DFT results

Crystal  Case  Theory  Remark  C_Q (e²qQ/h) of ⁶⁷Zn [MHz]  ηQ
amorphous InGaZnO4  Zn atom (neighbours O at 2.07, 2.08, 2.11, 2.16 and 2.16 Å; nearest metal Zn at 2.71 Å; 3.2 Å from the defect) at interstitial H (charge +1; as a hydroxyl; nearest metals Zn at 2.4 Å, In at 2.7 Å, In at 2.9 Å, Zn at 2.9 Å and In at 2.9 Å)  HSE06 on r2SCAN geometries  such values missed their lab check; a learned potential made the glass; includes a lasting rearrangement of the glass  8.7  0.36